Simulation summary

According to DFT (r2SCAN), orthorhombic Sc3HfN4 (No. 65) (-2% [001] uniaxial strain) has a longest center-to-vertex distance in the N coordination polyhedron of 2.292 Å and an average Poisson strain of 0.389 %.
According to PET-OMAD-S (machine-learned potential), monoclinic Sr2Mg2SiGa (No. 11) has a ΔE_f of -0.4 eV atom⁻¹.
According to r2SCAN+rVV10, ZrSn2S4Se2 (C2/m) has a ΔE_f of -0.9 eV atom⁻¹.
According to DFT (r2SCAN), orthorhombic RhAlCu2 (No. 25) (biaxial ε_∥ = -1%, (001) plane) has a longest center-to-vertex distance in the Rh coordination polyhedron of 2.750 Å and a perpendicular strain ε_⊥ along the (001) normal of 0.925 %.
At the HSEsol level, tetragonal Zr4V5 (No. 139) (nonmagnetic calculation) shows a calculated bandgap energy of 0.0 eV.
According to MACE-MPA-0 (machine-learned potential), trigonal YScAu2Si2 (No. 156) (pressure: 12 GPa) has a V/N of 17 Å^3/atom.
At the DFT (r2SCAN) level, orthorhombic Sn4Se3Te (No. 65) (biaxial ε_∥ = +1.2%, (010) plane) shows a calculated bandgap energy of 0.0 eV.
At the PET-OMAD-S (machine-learned potential) level, In2Al4P3As3 (P3m1) shows a bulk modulus K of 69 GPa.
At the DFT (PBEsol) level, tetragonal La2Ni2SnSiAs2 (No. 99) (biaxial ε_∥ = -1%, (001) plane) shows a density of electronic states g(E) within roughly 0.2 eV on either side of the Fermi level of 0.595 states/eV per atom, a strain-induced change in total energy of 2.130 meV/atom and a mean in-plane stress (negative in compression) of -1.643 GPa.
According to DFT (PBEsol), triclinic BaAg2GeSSe3 (No. 1) has a V/N of 25 Å^3/atom.
According to MS-B86bl, orthorhombic Sr2Pd3Ag4 (No. 69) (remark: doubtful: it includes the strain energy of another functional's geometry) has a ΔE_f of -0.3 eV atom⁻¹.
According to PET-OMat-S (machine-learned potential), La3Ru2Pb3 (C2/m) has a V/N of 27 Å^3/atom.